Computed values

V-W-Mo compound V$_{4}$W$_{3}$Mo$_{4}$ (C2/m)
functional: r2SCAN meta-GGA
formation energy per atom: -0.10 eV per atom

CaMn$_{2}$Ge$_{2}$ (calcium manganese germanide) (I4/mmm)
functional: r2SCAN meta-GGA
formation energy per atom: -0.52 eV per atom